Simulation summary

transition-state theory on optB88-vdW//r2SCAN+rVV10 (no better than guessing on published processes) gives the initial uptake of Mo(C6H6)2 with no inhibitor on amorphous MoO3 surface (4.1 OH nm⁻²) representing the native oxide on Mo relative to the amorphous SiO2 surface (4.1 OH nm⁻²) (precursor gas at 10 Pa) (remark: r2SCAN+rVV10 missed its lab check on sticking probabilities; first steps on ideal surfaces, not a film's selectivity; one patch of a glass that a learned potential made; the limits are for a further step that takes 1 s or no time; the slab has a lower form; this approach missed its lab check on selectivity; uptake on SiO2 may be too low; uptake on oxidised Mo may be too high) a lower end of the estimated range of log10 of the oxidised Mo versus SiO2 uptake-rate ratio at 150 °C of 0.0, a lower end of the estimated range of log10 of the oxidised Mo versus SiO2 uptake-rate ratio at 250 °C of 0.5, a lower end of the estimated range of log10 of the oxidised Mo versus SiO2 uptake-rate ratio at 350 °C of 1.0, an upper end of the estimated range of log10 of the oxidized Mo to SiO2 uptake rate ratio at 150 °C of 3.4, an upper end of the estimated range of log10 of the oxidized Mo to SiO2 uptake rate ratio at 250 °C of 6.2 and an upper end of the estimated range of log10 of the oxidized Mo to SiO2 uptake rate ratio at 350 °C of 8.1.